{"compound": "tetragonal IrRh2Pt12", "space_group": "I4/m", "system": "at 20 GPa", "method": "TPSS", "DOS within ~0.4 eV of EF [states/eV per atom]": 1.426}
{"compound": "NaRhAs", "space_group": "P213", "method": "hybrid DFT (HSE06)", "DOS within ~0.4 eV of EF [states/eV per atom]": 0.471}
{"compound": "orthorhombic TaMoWReSe8", "space_group": "Pmm2", "method": "vdW-DF", "DOS within ~0.4 eV of EF [states/eV per atom]": 0.509}
{"compound": "monoclinic AlMo", "space_group": "C2/m", "method": "r²SCAN+SOC", "DOS within ~0.4 eV of EF [states/eV per atom]": 0.568}
{"compound": "orthorhombic Pb2TeSe", "space_group": "Ima2", "system": "on the lattice of In2TeSe", "method": "DFT (PBEsol)", "DOS within ~0.4 eV of EF [states/eV per atom]": 0.354}
{"compound": "tetragonal TiPt2Ni", "space_group": "I4/mmm", "method": "DFT (LDA)", "DOS within ~0.4 eV of EF [states/eV per atom]": 0.769}
{"compound": "C2Cl4N3Bi", "space_group": "Cmcm", "method": "rVV10", "DOS within ~0.4 eV of EF [states/eV per atom]": 0.551}
{"compound": "Sn2GeC5", "space_group": "Imm2", "method": "DFT (PBEsol)", "DOS within ~0.4 eV of EF [states/eV per atom]": 0.285}
{"compound": "monoclinic Cu2As2SeS", "space_group": "Pc", "method": "rev-vdW-DF2", "DOS within ~0.4 eV of EF [states/eV per atom]": 0.451}
{"compound": "orthorhombic FeNi2B", "space_group": "Pnma", "system": "+1.5% biaxial strain in the (001) plane", "method": "DFT (LDA)", "DOS within ~0.4 eV of EF [states/eV per atom]": 0.810, "spin polarization around the Fermi energy [%]": -47.92, "largest local spin magnetic moment μ_spin [μ_B]": 2.249}
{"compound": "CrNi", "space_group": "P4/mmm", "system": "on the lattice of CrPt", "method": "DFT (LDA)", "DOS within ~0.4 eV of EF [states/eV per atom]": 1.508, "largest local spin magnetic moment μ_spin [μ_B]": 1.944, "magnetocrystalline anisotropy energy (positive for an easy axis) [meV/atom]": 0.032, "MAE density (easy axis if positive) [MJ/m³]": 0.382, "M_orb for the most magnetic atomic species [μ_B]": -0.011}
{"compound": "monoclinic In5GaN5As", "space_group": "Cm", "system": "+2% biaxial strain in the (001) plane", "method": "optPBE-vdW", "DOS within ~0.4 eV of EF [states/eV per atom]": 0.068}
{"compound": "tetragonal Cu12Zn3Sn", "space_group": "P4/mmm", "system": "at 16 GPa", "method": "DFT (r2SCAN)", "DOS within ~0.4 eV of EF [states/eV per atom]": 0.252}
{"compound": "tetragonal TaV2Nb2Si10", "space_group": "I4/mmm", "system": "at 7.5 GPa", "method": "MS2", "DOS within ~0.4 eV of EF [states/eV per atom]": 0.352}
{"compound": "Hf2ZrPd4Ge2Si2", "space_group": "Immm", "method": "TM", "DOS within ~0.4 eV of EF [states/eV per atom]": 0.330}
{"compound": "Nb4GaTe8", "space_group": "F-43m", "method": "DFT (PBEsol)", "DOS within ~0.4 eV of EF [states/eV per atom]": 0.615}
{"compound": "monoclinic Cu4SnGeTe6", "space_group": "Cm", "system": "+0.5% uniaxial strain along [010]", "method": "DFT (r2SCAN)", "DOS within ~0.4 eV of EF [states/eV per atom]": 0.188, "energy relative to the unstrained structure [meV/atom]": 0.139, "σ_uniaxial (tensile > 0) [GPa]": 0.367}
{"compound": "monoclinic Ti8C2N3", "space_group": "C2/m", "system": "at 6 GPa", "method": "DFT (PBEsol)", "DOS within ~0.4 eV of EF [states/eV per atom]": 0.487}
{"compound": "cubic LaMn3O4", "space_group": "Pm-3n", "method": "DFT (PBEsol)", "DOS within ~0.4 eV of EF [states/eV per atom]": 0.647, "spin polarization around the Fermi energy [%]": -32.28, "G_Hill [GPa]": 66.30, "Young's modulus E in the Hill approximation [GPa]": 167.1, "c11 [GPa]": 171.6, "c12 [GPa]": 88.20}
{"compound": "orthorhombic NbNi2Al8", "space_group": "Immm", "method": "r²SCAN+rVV10", "remark": "doubtful: the average over energy may be far from the value at the Fermi level itself, and can even change the other way", "DOS within ~0.4 eV of EF [states/eV per atom]": 0.292}
{"compound": "tetragonal HfTiAg10", "space_group": "I4/mmm", "method": "optB88-vdW", "DOS within ~0.4 eV of EF [states/eV per atom]": 0.578}
{"compound": "hexagonal Mn2Co3Si", "space_group": "P63/mmc", "method": "SCAN", "DOS within ~0.4 eV of EF [states/eV per atom]": 0.612, "spin polarization around the Fermi energy [%]": -40.22, "largest local spin magnetic moment μ_spin [μ_B]": 3.730}
{"compound": "Y2C3", "space_group": "I-43d", "system": "at 8 GPa", "method": "DFT (PBEsol)", "DOS within ~0.4 eV of EF [states/eV per atom]": 0.353}
{"compound": "cubic LiAu2F4", "space_group": "Fd-3m", "method": "DFT (r2SCAN)", "DOS within ~0.4 eV of EF [states/eV per atom]": 1.369}
{"compound": "Mo4SnSTe9", "space_group": "Cm", "method": "HISS", "DOS within ~0.4 eV of EF [states/eV per atom]": 0.192}
{"compound": "SnWS3Se", "space_group": "C2/m", "method": "rev-vdW-DF2", "DOS within ~0.4 eV of EF [states/eV per atom]": 0.430}
{"compound": "monoclinic AgAuCu4", "space_group": "C2/m", "system": "-1% uniaxial strain along [010]", "method": "DFT (PBEsol)", "DOS within ~0.4 eV of EF [states/eV per atom]": 0.282, "energy relative to the unstrained structure [meV/atom]": 0.226, "σ_uniaxial (tensile > 0) [GPa]": -0.613}
{"compound": "orthorhombic V6Cr5Tl", "space_group": "Immm", "method": "DFT (r2SCAN)", "remark": "doubtful: the average over energy may be far from the value at the Fermi level itself, and can even change the other way", "DOS within ~0.4 eV of EF [states/eV per atom]": 0.807}
{"compound": "orthorhombic ScTaPd6", "space_group": "Amm2", "method": "DFT (r2SCAN)", "DOS within ~0.4 eV of EF [states/eV per atom]": 0.495, "total-energy difference E − E(ordered P4/mmm) [meV/atom]": -0.375}
{"compound": "CoNi4Si10", "space_group": "C2/m", "system": "-3% uniaxial strain along [001]", "method": "DFT (PBEsol)", "DOS within ~0.4 eV of EF [states/eV per atom]": 0.237, "energy relative to the unstrained structure [meV/atom]": 10.10, "σ_uniaxial (tensile > 0) [GPa]": -8.251}
{"compound": "pyrochlore Y2V2O7", "system": "+1.5% biaxial strain in the (111) plane", "method": "DFT (PBEsol)", "DOS within ~0.4 eV of EF [states/eV per atom]": 0.476, "spin polarization around the Fermi energy [%]": 98.08, "largest local spin magnetic moment μ_spin [μ_B]": 0.868, "energy relative to the unstrained structure [meV/atom]": 4.838, "mean biaxial stress (tension positive) [GPa]": 4.743}
{"compound": "orthorhombic CoRh2Te2Se2", "space_group": "Imma", "method": "DFT (r2SCAN)", "remark": "doubtful: the average over energy may be far from the value at the Fermi level itself, and can even change the other way", "DOS within ~0.4 eV of EF [states/eV per atom]": 0.610}